Q: What does PET-OMat-S (machine-learned potential) give for ordered Cd₀.₅Zn₀.₅S₀.₅Se₀.₅ (#25)?
A: The V/N is 24.8 A^3/atom.

Q: What does WC give for a two-dimensional (2D) nanosheet of ordered NbS₀.₅Se₁.₅?
A: The workfunction is 5.71 eV.

Q: What does PBEsol give for Ag replacing Ir (AgIr) in IrPt₇ (#65) (1 in 4)?
A: The length of lattice vector a is 5.538 Å, the lattice parameter b is 11.07 Å, the c is 3.909 Å, the average bond length at the dopant site (12 nearest neighbors) is 2.782 Å and the volumetric strain based on volume per atom is 0.439 %.

Q: What does PBEsol give for a (101̄0)-oriented film of Sr₂MgH₆ (about 9 Å thick (on the ordered crystal's own axes))?
A: The E_vac − E_VBM is 2.78 eV.

Task: estimate the PBE result for a neutral In vacancy in CuPt-ordered InGaP2 (R3m) (under +1.5% of biaxial strain in the (0001) plane ({111} on the underlying cubic axes), 28-atom cell) (remark: doubtful: the moment doesn't fit the electron count, so bands are partly filled on this k-mesh).
Answer: M_tot per cell 0.792 μ_B and maximum atom-resolved spin moment 0.283 μ_B

Task: estimate the PBEsol result for a neutral Th vacancy in ThCl4 (I41/amd) (30-atom cell, Cl-rich) (remark: doubtful: the cell, or its vacuum, may be too small for this result).
Answer: energy of formation 1.11 eV

Task: estimate the PBE+D3 result for the (010) surface of Ga2AlSb3 (Imm2) (13.0 Å film) (remark: doubtful: it includes the strain energy of another functional's geometry).
Answer: surface energy per unit area 0.60 J m⁻²

Task: estimate the revTPSS result for Mo replacing Hf (MoHf) in HfTa₂C₃ (#139) (1 in 5).
Answer: electronic density of states near the Fermi level (within about 0.4 eV) 0.303 states/eV per atom

Task: estimate the r²SCAN result for the (001) surface of GeSiO4 (P2/c) (4.7 Å film).
Answer: electron affinity χ 4.05 eV

Task: estimate the PBE+D3 result for gold trisulfide(010) surface (#43) (3.6 Å film) (remark: doubtful: it includes the strain energy of another functional's geometry).
Answer: surface energy per unit area 0.81 J m⁻²

Q: What does vdW-DF-cx give for a neutral vacancy on the In sublattice (VIn) (site 3 of 4) in In₂AlN₂P (#8) (36-atom cell) (remark: doubtful)?
A: The M_tot per cell is 0.333 μ_B and the maximum atom-resolved spin moment is 0.103 μ_B.

In the lab, the (110) surface of GaAs (F-43m) shows an electron affinity of 4.07 eV (single crystal, (110) face, photoelectric threshold minus gap).
Q: What does PBE give for the (110) surface of zinc-blende GaAs (F-43m) (6.1 Å film)?
A: The electron affinity χ is 4.66 eV.

Task: estimate the LDA result for Cd replacing Ga (CdGa) in In₂ScGaO₆ (#146) (1 in 4).
Answer: M_tot per cell 1 μ_B and maximum atom-resolved spin moment 0.129 μ_B

Task: estimate the PET-MAD-S 1.6 (machine-learned potential) result for ordered Hf₀.₂₅Zr₀.₇₅SiC₂ (#8).
Answer: V/N 12.8 A^3/atom

Q: What does PBEsol give for iridium(IV) oxide(001) surface (#136) (7.9 Å film)?
A: The mean nearest-neighbour distance is 1.914 Å, the slab thickness between the outermost nuclei is 6.304 Å and the shortest interatomic distance is 1.881 Å.

Q: What does r²SCAN give for a neutral vacancy on the Ge sublattice (VGe) in IrPdGe (#129) (24-atom cell) (remark: doubtful: the cell's symmetry or starting geometry may have kept it from a lower structure)?
A: The average outward displacement of the defect's nearest neighbors is -0.143 Å and the maximum host-atom displacement is 0.202 Å.

Q: What does PET-OMat-S (machine-learned potential) give for Cu₂As(100) surface (#129) (5.6 Å film)?
A: The surface energy per unit area is 0.84 J m⁻².

Q: What does PBE give for neutral O at an interstitial site (Oᵢ) in antifluorite diiridium phosphide (24-atom cell, P-rich)?
A: The energy of formation is 1.76 eV.

Q: What does RPBE give for neutral B at an interstitial site (Bᵢ) in FeB-type hafnium monosilicide (32-atom cell)?
A: The electronic density of states near the Fermi level (within about 0.4 eV) is 0.322 states/eV per atom.

Q: What does SCAN give for a neutral vacancy on the B sublattice (VB) in calcium boride (#221) (56-atom cell)?
A: The calculated energy separation between the highest filled and lowest empty states is 0.000 eV.

Q: What does PBEsol+D3(BJ) give for a two-dimensional (2D) nanosheet of ordered In₀.₅Ga₀.₅Se (#160) (1 layer) (remark: doubtful)?
A: The electron affinity χ is 4.28 eV.

Q: What does PET-OMat-S (machine-learned potential) give for a neutral native Si interstitial (Siᵢ) in Y₃Si₂I (#164) (24-atom cell, from the pure elements)?
A: The energy of formation is 0.29 eV.

Q: What does RPBE+D3 give for beta-trisilicon tetranitride(0001) surface (#176) (7.2 Å film)?
A: The E_vac − E_VBM is 5.37 eV.

Q: What does PBE give for Ag replacing Au (AgAu) (next to 5 In and 3 Sb) in Au₂In₃Sb (#160) (1 in 8)?
A: The electronic density of states near the Fermi level (within about 0.4 eV) is 0.364 states/eV per atom.